When RuLaBH (space group P4/nmm) is calculated with r2SCAN meta-GGA, the net magnetic moment μ is 0.00 μB per atom.

We ran optB86b-vdW on SnBrF (space group Cmcm) and found that its net magnetic moment μ is 0.00 μB per atom.

We ran r2SCAN meta-GGA on PrRh2Si2 (space group I4/mmm) (remark: 4f moments left out) and found that its net magnetic moment μ is 0.00 μB per atom.

We ran GGA-PBE on Zr2InC MAX phase (space group P63/mmc) and found that its net magnetic moment μ is 0.00 μB per atom.

We ran r2SCAN meta-GGA on PtIrB (space group P$\bar{3}$m1) and found that its net magnetic moment μ is 0.00 μB per atom.

We ran GGA-PBEsol on Th4C3P (space group Pm-3m) and found that its net magnetic moment μ is 0.00 μB per atom.

We ran GGA-PBEsol on SrAu2Zn3 (space group P6/mmm) and found that its net magnetic moment μ is 0.00 μB per atom.

We ran r²SCAN+D4 on ReO3-type ScF$_3$ and found that its net magnetic moment μ is 0.00 μB per atom.

When Ba(SeH)2 (space group Pnma) is calculated with r²SCAN+rVV10, the net magnetic moment μ is 0.00 μB per atom.

When GaAuLi (space group F$\bar{4}$3m) is calculated with r2SCAN meta-GGA, the net magnetic moment μ is 0.00 μB per atom.

We ran r2SCAN meta-GGA on PbNa$_2$TeO$_6$ (space group R$\bar{3}$) and found that its net magnetic moment μ is 0.00 μB per atom.

When SnLaLiGe (space group Cmcm) is calculated with r2SCAN meta-GGA, the net magnetic moment μ is 0.00 μB per atom.

When Tl$_6$SrBa (space group P4/mmm) is calculated with r2SCAN meta-GGA, the net magnetic moment μ is 0.00 μB per atom.

When NaBeP (space group P63/mmc) is calculated with r2SCAN meta-GGA, the net magnetic moment μ is 0.00 μB per atom.

We ran r2SCAN meta-GGA on PON (space group P3$_2$) and found that its net magnetic moment μ is 0.00 μB per atom.

When β-K2SO4-type Cs$_2$SeO$_4$ is calculated with r²SCAN+rVV10, the net magnetic moment μ is 0.00 μB per atom.

We ran HSE06 hybrid DFT on LiSbSe$_2$ (space group C2/c) and found that its net magnetic moment μ is 0.00 μB per atom.

When HgF (space group I4/mmm) is calculated with HSE06+D3, the net magnetic moment μ is 0.00 μB per atom.

When BiCsP$_2$Se$_6$ (space group Pc) is calculated with r2SCAN meta-GGA, the net magnetic moment μ is 0.00 μB per atom.

We ran r2SCAN meta-GGA on Sn$_3$PbTe$_4$ (space group Pm$\bar{3}$m) and found that its net magnetic moment μ is 0.00 μB per atom.

When PbRbCl$_3$ (space group R3c) is calculated with r²SCAN+rVV10, the net magnetic moment μ is 0.00 μB per atom.

When AuO$_2$ (space group P4$_2$/mnm) is calculated with r2SCAN meta-GGA, the net magnetic moment μ is 0.00 μB per atom.

We ran r²SCAN+rVV10 on LiHS (space group Ama2) and found that its net magnetic moment μ is 0.00 μB per atom.

When Pb$_4$AsSe$_3$ (space group R$\bar{3}$m) is calculated with r2SCAN meta-GGA, the net magnetic moment μ is 0.00 μB per atom.